First-principles data

RhCl(PF3)2* → Rh(PF3)2* + Cl* on Rh(211) already carrying 5.6 × 10¹⁴ Al adatoms/cm² (slab area 1.78 × 10⁻¹⁴ cm² per cell) was studied in rev-vdW-DF2, where its rhodium-chlorine distance in the activated complex (bond being broken) equals 3.01 Å, its ν_imag of the transition state (magnitude, slab frozen) equals 29 cm-1, its total net Bader charge of the adsorbed species in the TS geometry equals -1.26 e and its ZPVE correction to the forward barrier height equals -0.01 eV.